| Formula | Symmetry | System | Theory | Remark | Defect formation energy [eV] |
|---|---|---|---|---|---|
| Ga3AlPAs3 | Pc, monoclinic | neutral V_{As} center (next to 2 Al and 2 Ga), vs. pure elements, 32 atoms/cell | MACE-MPA-0 (machine-learned potential) | - | 2.13 |
| Ta2TiC3 | Pmmm, orthorhombic | neutral Ti_{Ta} center (site 2 of 3), vs. pure elements, 48 atoms/cell | WC | doubtful: it includes the strain energy of another functional's geometry | -0.44 |
| Nb2V2CN3 | P3m1, trigonal | neutral v_{C} center, vs. pure elements, 32 atoms/cell | PET-OMat-S (machine-learned potential) | - | 0.62 |
| Ba2Au4In3Sb | P-4m2 | neutral Ba vacancy, 30-atom cell, from the pure elements | DFT (PBEsol) | doubtful: it relaxed to a cell whose proportions differ from the given one's by over 8% | 3.33 |
| InGa6P7 | R3 | neutral P vacancy (site 3 of 3), 28-atom cell, from the pure elements | SOGGA | doubtful: it includes the strain energy of another functional's geometry | 3.18 |
| Cr5B2Ge | I4/mcm, tetragonal | neutral V_{B} center, vs. pure elements, 32 atoms/cell | SCAN | doubtful: it includes the strain energy of another functional's geometry | 2.19 |
| W3B2 | P4/mbm | neutral B vacancy, 30-atom cell, W-rich | hybrid DFT (HSE06) | doubtful: it includes the strain energy of another functional's geometry | 0.32 |
| Nb2WAlC2 | P3m1, trigonal | neutral V_{W} center (6-fold site), vs. pure elements, 48 atoms/cell | DFT (r2SCAN) | - | 1.40 |